transition-state theory on rev-vdW-DF2//r²SCAN+rVV10 predicts that the reaction C5H13O2Si* + H* → C3H8 + C2H6O2Si* at a full inhibitor layer of trimethoxy(propyl)silane (bound by Si(nPr)(OMe)3 + H* → SiC5H13O2* + CH4O; 1.6 per nm²) on amorphous Ta2O5 with 4.7 OH per nm² (1.27 nm² cell) (remark: r2SCAN+rVV10 missed its lab check on layers' densities and losses; one patch of a glass that a learned potential made; the slab has a lower form; with estimated vibrations) has a log10 of the rate constant of the forward reaction in s⁻¹ (250 °C) of -2.8.
DFT-LDA gives Hf0.5Zr0.5O2:Ti (Pca2₁, Ti on 6.25% of cation sites) ((111) film, biaxial strain ε = -3%, one quasi-random cation arrangement in a Hf15Zr15Ti2O64 cell) (remark: not checked against measurements) a mean static permittivity (at fixed strain) of 22.8, a static permittivity normal to the film (at fixed strain) of 24.8, a mean optical permittivity of 5.50, a static permittivity along the long axis a (at fixed strain) of 19.9, a static permittivity along b (at fixed strain) of 24.4 and a static permittivity along the polar axis c (at fixed strain) of 24.1.
r²SCAN+rVV10 predicts that the reaction O-H* + HfCp(NMe2)3 → O-Hf(C5H5)(NMe2)2* + HNMe2 (HfCp(NMe2)3 = (cyclopentadienyl)tris(dimethylamido)hafnium) at a full inhibitor layer of butylphosphonic acid (bound by BuPO3H2 + OH* → PC4H10O3* + H2O; 3.3 per nm²), less one molecule per cell, on a-HfO2 (6.7 OH/nm²) (surface cell area 1.19 nm²) (remark: not checked against measurements; from a constrained structure, not a true saddle; one patch of a glass that a learned potential made) has a transition-state energy (relative to the separated reactants) of -1.08 eV, an activation barrier (from the adsorbed state) of 0.13 eV and a shift of the transition-state energy by the inhibitor (inhibited less uninhibited surface, each at its best site) of 0.65 eV.
rev-vdW-DF2 predicts that atomic hydrogen occupying a subsurface interstice of aluminum/nickel-terminated NiAl(110) (1.4 H nm⁻², minimum-energy site for 2.15 Å ≤ depth ≤ 4.3 Å) has a largest displacement of a host atom of 0.16 Å and a strain energy of the host lattice of 0.19 eV.